We ran HSE03+SOC on Li2AgSO4F [P-42m] (remark: doubtful: the cell and its end members may not have kept one structure) and found that its enthalpy of mixing ΔH_mix from the P-43m end members Ag3SO4F and Li3SO4F is 52.93 meV/atom.
We ran rev-vdW-DF2 on HfTa2 [P-6m2, no. 187] (on the lattice of HfZr2) and found that its electronic density of states near the Fermi level (within about 0.2 eV) is 1.257 states/eV per atom and its mean Fermi velocity ⟨v_F⟩ is 3.302 10⁵ m/s.
We ran DFT-PBEsol on YRh3Al2 [P6/mmm, no. 191] and found that its average volume per atom is 16.5 Å³ per atom.
When cobalt digermanide [Fm-3m, no. 225] is calculated with RPA@r2SCAN, the formation energy per atom is -0.01 eV per atom.